Simulation summary

the reaction BH2F* → BH2* + F* on Mo(110) by harmonic transition-state theory on RPBE//rev-vdW-DF2 → log10 of the forward rate constant in s⁻¹ (200 °C) 6.6, log10 of the forward rate constant in s⁻¹ (300 °C) 7.7, log10 of the forward rate constant in s⁻¹ (400 °C) 8.5, log10 of the backward rate constant in s⁻¹ (300 °C, per site at unit coverages) 5.2, log10 of the reaction probability per collision from the gas (300 °C) 0.0